At the DFT-PBEsol level, the band of the O-H stretch of hydrogen-bonded OH bonded to Si (one mode per cell) at the reacting site after the step O-H* + Ir(EtCp)(cod) → O-Ir(cod)* + EtCpH (cod = 1,5-cyclooctadiene) on α-cristobalite SiO$_{2}$(101) with a single-silanol density of 4.9 nm⁻² (1.6 nm² surface cell) (remark: such values missed their lab check in r2SCAN+rVV10; another conformer than in r2SCAN+rVV10; the product may have lower forms) shows a band position (harmonic approximation) of 3252 cm^-1.